With PBEsol on r²SCAN geometries, we obtain for the recoil ejection of SiF from the surface of initially bare Si(100), with buckled dimers (p(2×2)), then modified (added HF: 0.8 per nm²) (kick along the outward normal to the group SiF as a whole, which has 3 Si-Si bonds to the surface and whose Si lies 1.49 Å below the highest atom, 1.18 nm² cell at 0 K) (remark: the same calculation in r2SCAN missed its lab check on differences between elements' cohesive energies) a frozen-atom removal energy (to take neutral SiF far away with every atom frozen) of 6.10 eV.

With ωB97M-V//ωB97X-D3(BJ), we obtain for the gas-phase ligand exchange Ir(acac)(CO)2 + AlI3 → IrI(CO)2 + Al(acac)I2 (acac: acetylacetonate) a Eckart tunneling factor at the highest transition state (100 °C) of 1, a Eckart tunneling factor at the highest transition state (200 °C) of 1, a Eckart tunneling factor at the highest transition state (300 °C) of 1 and a Eckart tunneling factor at the highest transition state (400 °C) of 1.

Calculations on the Al(i) defect in ZrAl (space group Cmcm) with RPBE + transition-state theory with r²SCAN vibrations (remark: the same calculation in r2SCAN missed its lab check on diffusion in compounds) yield a log10 of the defect's own diffusion coefficient in cm²/s at 300 °C (along c) of -12.1.

Calculations on 4H-SiC (P63mc) doped with 7.6×10²⁰ cm⁻³ P (1.56% of the Si sublattice) (periodic array of neutral dopants, site beside 4 C (quasi-cubic), at the undoped r2SCAN lattice, site symmetry 3m) with r2SCAN (remark: not checked against measurements; another form is close in energy, and other methods may prefer it) yield a mean nearest-neighbor distance of P of 1.823 Å, a shortest nearest-neighbor distance of P of 1.822 Å, a longest nearest-neighbor distance of P of 1.825 Å, a displacement of P from the lattice site of 0.00 Å, a mean nearest-neighbor distance of the replaced atom in the undoped host of 1.885 Å and a mean linear lattice strain if the cell were freed of -0.047 %.

Calculations on Ti(C2H4)CpCl2 adsorbed on Al-terminated γ-TiAl(110) with rev-vdW-DF2 yield a net Bader charge on the adsorbate of -1.78 e, a work function change on adsorption (one adsorbate per 1.83 nm²) of 0.11 eV and a highest harmonic wavenumber of the adsorbate of 3152 cm-1.

With RPBE on r²SCAN geometries, we obtain for one impact of a neutral 5 eV Cl atom on bare monoclinic HfO2(-111) (incident along the normal, aimed at a point 0.1 Å from the highest Hf atom, on a line that passes 1.69 Å from O at the top and 0.10 Å from Hf 0.9 Å below the top, slab at 0 K, at the moment of the greatest force on the projectile) (remark: not checked against measurements; one trajectory, not a mean) a potential energy (relative to the slab at rest and the projectile far away) of 4.65 eV.

With rev-vdW-DF2//r²SCAN+rVV10, we obtain for the etch step (*O)3Si(CF3) + HCl(g) → (*O)3SiCl + CHF3(g) (HCl replacing CF3) on hydroxylated α-cristobalite SiO2(101) (4.9 OH/nm², single silanols) (periodic slab with a lateral area of 1.63 nm²) (remark: not checked against measurements) an adsorption energy before reaction (negative if bound) of -0.25 eV, a reaction energy (from the separated reactants to the separated products) of -1.23 eV, a reaction energy (from the separated reactants to the adsorbed products, before desorption) of -1.54 eV and a desorption energy of the gaseous product of 0.32 eV.

Calculations on an H atom (of a hydroxyl; nearest O at 0.972 and 2.24 Å; its O has Ga at 1.88 Å (which has 4 O), Zn at 2.17 Å (4 O)) at interstitial H (charge +1; as a hydroxyl; nearest metals Ga at 2.4 Å, Zn at 2.7 Å, Zn at 2.9 Å, Zn at 2.9 Å and Ga at 3.1 Å) in low-density amorphous structure of InGaZnO4 at 5.24 grams per cubic centimetre with LAK on r²SCAN geometries (remark: such values missed their lab check, which had only other elements; a learned potential made the glass) yield a quadrupole coupling C_Q of ²H of 0.280 MHz and a field-gradient asymmetry η of 0.07.

With r²SCAN+rVV10, we obtain for a surface N atom (bonded to 2 H and Al, and to Zr of the adsorbate; accepting an H bond from N, donating an H bond to Cl, donating an H bond to N; level with the adsorbate-free surface's top heavy atom; one of 3 alike) beside intact adsorbed ZrCl4 on AlN(0001) with NH2 (θ = 3/4) and NH3 (θ = 1/4) coadsorbed on separate top-layer Al atoms (1.00 nm⁻² coverage) (remark: the slab has an unscreened polarization field) a bond length N-H of 1.02 Å, a bond length N-Al of 1.88 Å, a bond length N-Zr (to the adsorbate) of 2.42 Å, a hydrogen-bond length from H to its acceptor (accepted from N) of 2.39 Å, a hydrogen-bond length from H to its acceptor (donated to Cl) of 2.50 Å and a hydrogen-bond length from H to its acceptor (donated to N) of 2.29 Å.

With r²SCAN ΔSCF on r²SCAN+rVV10 geometries, we obtain for a C atom (in C8H10O2Ru; bonded to O and Ru, and to Pt of the surface; one of 2 alike) of the adsorbed product of the step Ru(dmbd)(CO)3 → Ru(dmbd)(CO)2* + CO* (dmbd = 2,3-dimethylbutadiene) on adsorbate-free Pt(111) (0.94 nm⁻² coverage) (remark: not checked against measurements; the program warned about the relaxation's electronic state; the product may have lower forms) a core-level C 1s binding-energy shift (relative to C bonded to O and Ru in gaseous Ru(dmbd)(CO)3, after adding the adsorbate-free surface's work function) of -1.40 eV, an initial-state part of the C 1s shift (relative to C bonded to O and Ru in gaseous Ru(dmbd)(CO)3, after adding the adsorbate-free surface's work function) of 1.12 eV and a final-state (screening) part of the C 1s shift (relative to C bonded to O and Ru in gaseous Ru(dmbd)(CO)3, after adding the adsorbate-free surface's work function) of -2.52 eV.

Calculations on the reaction Mo((CH3)3CN)2(N(CH3)2)2* → Mo((CH3)3CN)2(CH3NCH2)(N(CH3)2)* + H* on Mo(110) precovered with 3.4 N(CH3)2 per nm² (simulation cell of 1.75 nm² in the surface plane) with optB88-vdW//rev-vdW-DF2 (remark: the same calculation in rev-vdW-DF2 missed its lab check on clean surfaces' barriers; the layer rearranges into a higher form than its reference, and a lower one may exist; it binds differently on the clean surface) yield an energy of the transition state less that on the clean surface, both relative to the gas of 4.54 eV.

With r2SCAN, we obtain for the W(i) defect in HfZrO4 (space group Cmmm) a distance from the W atom to its nearest neighbour, O (charge -4) of 2.15 Å.

With r²SCAN + T-matrix and Boltzmann transport, we obtain for W on Al's site in zinc-blende AlP (space group F-43m) (charge +1, 2 unpaired electrons, no free-carrier scattering, 1e20 defects/cm³) (remark: this method missed its lab check on dopants that give free carriers; the defect's scattering is probably a little low; leaves out scattering by the defect's spin or reorientation) a mean phonon-defect scattering rate from the force-constant change alone (1 THz) of 0.033 ns⁻¹, a mean phonon-defect scattering rate from the force-constant change alone (1.5 THz) of 0.18 ns⁻¹, a mean phonon-defect scattering rate from the force-constant change alone (2 THz) of 0.65 ns⁻¹, a mean phonon-defect scattering rate from the force-constant change alone (3 THz) of 4.4 ns⁻¹, a mean phonon-defect scattering rate from the force-constant change alone (4 THz) of 16 ns⁻¹ and a mean phonon-defect scattering rate from the force-constant change alone (6 THz) of 29 ns⁻¹.

With a collision-limit estimate on PBE0-D3(BJ), we obtain for the gas-phase reaction ReI5 → ReI4 + I (remark: not checked against measurements; a ground state's spin is unsure) a log10 of an upper bound on the high-pressure rate constant in s⁻¹ (200 °C) of 2.1, a log10 of an upper bound on the high-pressure rate constant in s⁻¹ (300 °C) of 4.7 and a log10 of an upper bound on the high-pressure rate constant in s⁻¹ (400 °C) of 6.6.

With HSE06, we obtain for the Sn(Si) defect in beta-Si3N4 (-2 charge state, Sn relaxes to an interstitial-like position next to the vacated site) (remark: its small supercell probably lowers the symmetry) a distance from Sn to N (the nearest N among the neighbors of Sn and of its starting site) of 2.11 Å, a stretching force constant between Sn and N (the nearest N among the neighbors of Sn and of its starting site) of 9.0 eV/Å², a distance from Sn to N (the 2nd to 3rd nearest N among the neighbors of Sn and of its starting site) of 2.16 Å, a stretching force constant between Sn and N (the 2nd to 3rd nearest N among the neighbors of Sn and of its starting site) of 6.8 eV/Å², a distance from Sn to N (the 4th nearest N among the neighbors of Sn and of its starting site) of 3.61 Å and a stretching force constant between Sn and N (the 4th nearest N among the neighbors of Sn and of its starting site) of -0.7 eV/Å².

With rev-vdW-DF2//r²SCAN+rVV10, we obtain for the ligand transfer F* + Hhfac → hfac* + HF, which hands hfac to a top Y atom (originally bonded to 8 F) on YF3(010) (1.66 nm² cell) (remark: not checked against measurements) an adsorption energy before reaction (negative if bound) of -0.89 eV, a reaction energy (from the separated reactants to the adsorbed products, before desorption) of -0.41 eV and a reaction energy (from the separated reactants to the separated products, in the surface's lowest form found) of -0.08 eV.

Calculations on the V(C)-H(i) associate in 4H-SiC (4H polytype, charge -1, C1 symmetry, atom: the defect's H, with 2 Si as neighbours) with r2SCAN yield a single-atom (Einstein) wavenumber (stiffest axis, with all other atoms held) of 1651 cm-1, a single-atom (Einstein) wavenumber (middle axis, with all other atoms held) of 1013 cm-1 and a single-atom (Einstein) wavenumber (softest axis, with all other atoms held) of 838 cm-1.

With transition-state theory on r²SCAN-D4//PBE0-D3(BJ) with Lindemann falloff, we obtain for the gas-phase reaction Al(CH3CH(CH2)CH3)2(CH3) → Al(CH3CH(CH2)CH3)(CH3)2 + CH3CHCH2 (remark: the same calculation in ωB97M-V missed its lab check on main-group rates) a log10 of the rate constant in s⁻¹ (300 °C, in 100 Pa of N2) of 0.9.

Calculations on the etch step (*Ge)(*GeH)(*Si)SiH + H2O(g) → (*Ge)(*Si)SiH(OH) + *GeH2 (H2O breaking the Si-Ge dimer bond) on Si0.5Ge0.5(100)-(2×1), with one H on each dimer atom (starting geometry around one Si atom: bonds of 1.49 Å (Si-H), 2.36 Å (Si-Si), 2.40 and 2.45 Å (Si-Ge), in a cell of 1.22 nm²) with r²SCAN+rVV10 (remark: this method missed its lab check on barriers; one random arrangement of the alloy) yield an activation barrier (from the adsorbed state) of 1.14 eV, a transition-state energy (relative to the separated reactants) of 0.95 eV, a reverse barrier of 1.68 eV and an overall barrier (largest rise from any state to a later one) of 1.14 eV.

With harmonic transition-state theory on rev-vdW-DF2, we obtain for the reaction SiH3* → SiH2* + H* on Ni(111) (remark: this method missed its lab check on barriers) a log10 of the backward rate constant in s⁻¹ (300 °C, per site at unit coverages) of 10.5.

With LDA, we obtain for oxygen-deficient La-doped rutile TiO2 (2 Ti-site La and 1 O vacancy in 8 f.u.) (lowest-energy configuration found, (001) film under +2% biaxial strain, space group P1, ideal rutile axes with a ≤ b, single domain, constant strain, 0 K) (remark: the same calculation in r2SCAN+rVV10 missed its lab check; the rutile cell is partly reconstructed; undoped rutile TiO2 comes out much too soft) a mean static permittivity of 27.7, a static permittivity normal to the film of 30.5, a static permittivity along a of 25.6, a static permittivity along b of 26.8 and a static permittivity along c of 30.7.

With PBE0-D3(BJ)/SMD//B3LYP-D4, we obtain for aqueous hydrolysis of the silicon–nitrogen bond by H2O in silicon nitride modeled as the Si(NH2)F2-NH2 cluster (associative pathway in pure water, 3 extra explicit H2O) (remark: this method missed its lab check; the change with temperature is unreliable; ωB97M-V's Si-N barriers are far below those from measured etch rates) a log10 of the Eyring rate per bond in s⁻¹ (80 °C, in pure water) of 6.3 and a log10 of the Eyring rate per bond in s⁻¹ (160 °C, in pure water) of 5.8.

Calculations on the reaction ZrCl* + F* + HCl(g) → ZrCl2* + HF(g) at a top Zr atom (originally bonded to 6 F) on beta-ZrF4 (100) (lateral cell area of 1.54 nm²) with RPBE//r²SCAN+rVV10 (remark: not checked against measurements) yield a reaction energy of the ligand's uptake of 0.61 eV.

With DLPNO-CCSD(T)/CBS//B3LYP-D4 plus ωB97M-V/SMD solvation, we obtain for the aqueous cleavage of the Si-Cl bond of Si(SiH3)3-Cl (a cluster model of silicon after a halogen's etch) by HF2⁻ (3 further explicit waters, etchant at 1 mol/L, direct path with no adduct) (remark: this method missed its lab check) a Gibbs energy of the reactant complex relative to the separated reactants (25 °C) of 24.8 kJ/mol and a Gibbs energy of the product complex relative to the separated reactants (25 °C) of -20.6 kJ/mol.

Calculations on aqueous-phase rupture of the Si–O linkage in Si(OH)3-OSi(OH)3, a cluster mimicking SiO2, by a pair of HF molecules (with 3 extra water molecules treated explicitly, 1 mol L⁻¹ preassembled etchant, via an associative pathway) with LC-ωPBE-D3(BJ)/SMD//B3LYP-D4 (remark: this method missed its lab check; the change with temperature is unreliable) yield a log10 of the Eyring rate per bond in s⁻¹ (80 °C, 1 mol/L of preassociated etchant) of 2.7.

Calculations on BF* + * → B* + F* on W(110), with * a surface site with RPBE//rev-vdW-DF2 (remark: not checked against measurements) yield a reaction energy (each species adsorbed separately) of 0.59 eV.

Calculations on B2 RhGa (space group Pm-3m) (r2SCAN structure) with r2SCAN yield a product ρλ of resistivity and mean free path (constant mean free path) of 14.3 ×10⁻¹⁶ Ω m².

With HSE06-D3(BJ)//r²SCAN+rVV10, we obtain for the reaction RuO3(OH)* + H2 → (RuO3(OH)·H2)* (with its H-H bond parted) on amorphous Al2O3 with 7.2 OH per nm², carrying the product of O-H* + RuO4 → O-RuO3(OH)* (lateral cell area: 1.11 nm²) (remark: not checked against measurements; its electronic state is in doubt; one patch of a glass that a learned potential made; the slab has a lower form) an activation barrier (from the adsorbed state) of 0.14 eV.

Calculations on Zr5Sn3Si (space group P63/mcm) (r2SCAN structure) with r²SCAN with spin–orbit coupling yield a ballistic conductance per area (across the (0001) plane) of 0.415 ×10¹⁵ S/m², a ballistic conductance per area (across the (10-10) plane) of 0.232 ×10¹⁵ S/m², a ballistic conductance per area (across the (11-20) plane) of 0.238 ×10¹⁵ S/m² and a ballistic conductance per area (across the (10-11) plane) of 0.374 ×10¹⁵ S/m².

Calculations on the transition state of the gas-phase reaction MoOF4 + SiH3NHSiH3 → Mo(N(SiH3)2)(OH)F4 (singlet path; second reactant: a molecular model of an imide bridge; surface modeled: silicon nitride) with ωB97X-D3(BJ) yield a magnitude of the imaginary frequency of 1129 cm-1 and a total Hirshfeld charge on the first reactant's atoms of 0.05 e.

Calculations on gaseous RhCp(cod) (name: (1,5-cyclooctadiene)(cyclopentadienyl)rhodium) with binary-encounter-Bethe (BEB) theory on Hartree-Fock orbitals with an ωB97M-V threshold (remark: not checked against measurements; Hartree-Fock's electronic state may differ from DFT's) yield a total electron-impact ionization cross section at 8 eV of 0.257 Å², a total electron-impact ionization cross section at 10 eV of 1.01 Å², a total electron-impact ionization cross section at 12 eV of 2.60 Å², a total electron-impact ionization cross section at 15 eV of 6.01 Å², a total electron-impact ionization cross section at 20 eV of 13.2 Å² and a total electron-impact ionization cross section at 30 eV of 24.1 Å².

With r²SCAN-D4//ωB97X-D3(BJ), we obtain for gas-phase negative ion formation via e⁻ + MnOF2 → MnOF + F⁻ (remark: not checked against measurements; the double hybrid and the other functionals disagree) a thermochemical threshold energy at 0 K of 1.50 eV.